First-principles data

Bi3Mn2S7SbSe (space group Cm, monoclinic); r²SCAN+rVV10; wavenumber of the lowest optical phonon at the Γ point 16 1/cm
CoAl2O4 (cobalt(II) aluminate) (space group Fd-3m, cubic); r²SCAN+U+rVV10; wavenumber of the lowest optical phonon at the Γ point 206 1/cm
Cu13O12(O2) (space group P-1); r²SCAN+U+rVV10; wavenumber of the lowest optical phonon at the Γ point 26 1/cm; maximum zone-center phonon frequency without the nonanalytic correction 803 1/cm
CaNi2O5 (space group Pmmn, orthorhombic); r²SCAN+U; wavenumber of the lowest optical phonon at the Γ point 90 1/cm; maximum zone-center phonon frequency without the nonanalytic correction 837 1/cm